DFT results

| crystal | symmetry | case | functional | remark | result |
|---|---|---|---|---|---|
| zinc-blende aluminum phosphide | F4̄3m | Ag dopant on an Al site | r2SCAN with HSE06 band edges + a polaron self-interaction correction | less sure for a partly filled d or f shell; may be too deep | double acceptor level (−/2−) above Ev 1.62 eV; double acceptor level (−/2−) below Ec 0.66 eV |
| Ga-Zn-O in the amorphous phase (Ga:Zn at. ratio 2:1) | - | O atom (bonded to 1 Ga and 2 Zn; 3.58 Å from the defect) at interstitial H (charge +1; as a hydroxyl; nearest metals Ga at 2.4 Å, Zn at 2.5 Å, Ga at 2.6 Å, Ga at 3.0 Å and Ga at 3.1 Å) | HSE06 on r2SCAN geometries | such values missed their lab check; a learned potential made the glass; the sign means little, as η is near 1 | ¹⁷O quadrupolar coupling constant C_Q 4.80 MHz |
| β-Si₃N₄(0001) surface without terminating groups | - | etch step *Si + *NH2 + HBr(g) → *Si-Br + NH3(g) (HBr turning NH2 into NH3; once the site has reacted with 2 HBr), cell area 1.50 nm² | r2SCAN+rVV10 | not checked against measurements; the surface is metastable, as it has a lower form | reaction barrier measured from the adsorbed initial state 0.66 eV; energy of the transition state with respect to the infinitely separated reactants -0.20 eV; backward barrier from the surface-bound products 1.97 eV |
| zinc-blende SiGe | F-43m | B on Si's site next to interstitial O, an ordered alloy, charge -1, C1 but nearly Cs symmetry, local vibrational mode: the 5th highest of 6, mainly a stretch of Ge-O | r2SCAN | the structure may be metastable in r2SCAN | harmonic ¹⁶O → ¹⁸O isotope shift for the defect O atom -7.3 cm^-1; Δω_harm (²⁸Si→³⁰Si, one Si at 1.60 Å from defect O) -8.0 cm^-1 |
| cuprite cuprous oxide | - | C dopant on a Cu site, atoms exchanged with reservoirs of the pure elements | r2SCAN with HSE06 band edges | not checked against measurements | formation energy for EF in the middle of the band gap 2.92 eV; equilibrium charge state for a mid-gap Fermi level -1 e |
| bare Mo(110) | - | band of the symmetric Ru-C stretch of CH2 bonded to C and Ru (one mode per cell) at the reacting site after the step Ru(dmbd)(CO)3 → Ru(dmbd)(CO)2* + CO* (dmbd = 2,3-dimethylbutadiene), 1.1 nm² cell | r2SCAN+rVV10 | such values missed their lab check in r2SCAN+rVV10; the product may have lower forms | wave number (harmonic) 386 cm^-1 |
| SiH₃ on Ru(0001) with 6.9 preadsorbed Cl atoms per nm² | - | supercell area of 1.02 nm² | r2SCAN+rVV10//rev-vdW-DF2 | the same calculation in rev-vdW-DF2 missed its lab check on clean surfaces | formation energy relative to SiH₄(g) and H₂(g) -1.30 eV; change in E_ads with respect to the pristine surface (positive = less strongly bound) 1.69 eV |
| the gas-phase abstraction Sc(Me-amd)3 + CH3 → Sc(CH3NC(CH2)NCH3)(Me-amd)2 + CH4 | - | Me-amd: N,N'-dimethylacetamidinate | PBE0-D3(BJ)//ωB97X-D3(BJ) | the same calculation in ωB97M-V missed its lab check on transition metals' reaction enthalpies | H(products) − H(reactants) at 298 K -37.0 kJ/mol |